Calculated properties

We ran HSE06 on missing O atom with F added, near the boundary of amorphous SiO2 on amorphous InGaZnO4 (model 2) (in the amorphous SiO2, 1.8 Å away from interface 2) (remark: one site in one model; not checked against measurements) and found that its energy released on binding a free F atom, with the defect in charge state +1 both before and after is 6.79 eV, its Eb(F) at EF = EV of a-InGaZnO4 (vs. free F atom, Eb > 0 means bound) is 3.40 eV, its F binding energy with EF at midgap of a-InGaZnO4 (free-atom reference, positive = bound) is 4.71 eV and its F binding energy with EF at the conduction band edge of a-InGaZnO4 (free-atom reference, positive = bound) is 6.03 eV.

When the gas-phase reaction TaF4(NCO) → TaF4 + NCO is calculated with a collision-limit estimate on CCSD(T)//PBE0-D3(BJ) (remark: not checked against measurements), the log10 of the upper limit to the high-pressure-limit rate constant (s⁻¹) at 200 °C is -29.8, the log10 of the upper limit to the high-pressure-limit rate constant (s⁻¹) at 300 °C is -21.3 and the log10 of the upper limit to the high-pressure-limit rate constant (s⁻¹) at 400 °C is -15.3.

When the reaction O-H* + (O)2Sn(NMe2)2* → (O)3Sn(NMe2)* + HNMe2 (later ligand exchange; following O-H* + Sn(NMe2)4 → O-Sn(NMe2)3* + HNMe2 and then O-H* + O-Sn(NMe2)3* → (O)2Sn(NMe2)2* + HNMe2; the grafted Sn is bonded to two O of the surface) on amorphous SiO2 with 4.1 OH/nm² (1.45 nm² supercell) is calculated with ωB97M-V//r²SCAN+rVV10 (remark: r2SCAN+rVV10 missed its lab check on barriers; may be largely strain; one patch of a glass that a learned potential made), the forward activation energy is 0.30 eV, the reverse activation barrier measured from the adsorbed final state is 1.25 eV and the energetic span of the reaction path, desorption included (largest rise from any state to a later one) is 1.45 eV.

We ran HSE06 on r²SCAN+rVV10 geometries on planar-constrained hexagonal h-GaN with 50% of the cations replaced by Er (cell and ions relaxed to zero stress, single Ga24Er24N48 SQS cell) (remark: not checked against measurements; 4f levels left out) and found that its VBO vs. wurtzite phase, anion-site alignment is 0.69 eV and its shift of the conduction band minimum from its wurtzite-phase value, referenced to the anions is -0.13 eV.

When the surface reaction AlH(CH3)2I_ads → AlH(CH3)I_ads + CH3_ads at the Al-terminated (001) surface of θ-CuAl2 is calculated with rev-vdW-DF2 (remark: this method missed its lab check), the transition-state energy relative to the adsorbed reactant is 0.61 eV.

When the reaction SiHCl(g) + H* → SiH2Cl* (insertion in a surface bond) at a surface Ge atom next to Si on (2×1) phase of H-covered Si(001) (2.36 nm² supercell) is calculated with transition-state theory on ωB97M-V//r²SCAN+rVV10 (remark: not checked against measurements; a lower path may exist), the log10 k (s⁻¹) for barrier crossing from the adsorbed state, 800 °C is 10.9 and the log10 k (s⁻¹) for barrier crossing from the adsorbed state, 1000 °C is 11.2.

When an O atom (bonded to 3 In and 1 Ga at 1.92 to 2.28 Å) in amorphous In-Ga-Zn-O (In:Ga:Zn = 1:2:1) (sample 1, generated by quenching, no defect introduced) is calculated with HSE06 on r²SCAN geometries (remark: such values missed their lab check; a learned potential made the glass), the oxygen-17 quadrupolar coupling C_Q is -2.74 MHz.

We ran rev-vdW-DF2 on the band of the Hf-N stretch of N bonded to two C and Hf (mixed with the rock of CH3 bonded to N; the lower in wavenumber of 2 such; one mode per cell) at the reacting site after the step Ge-H* + Hf(NEtMe)4 → Ge-Hf(NEtMe)3* + HNEtMe on H–Ge(100)(2×1) with one Ge–H bond per dimer atom (1.3 nm² surface cell) (remark: not checked against measurements; the product may have lower forms) and found that its IIR per cell (E ⊥ surface) is 0.0 km/mol.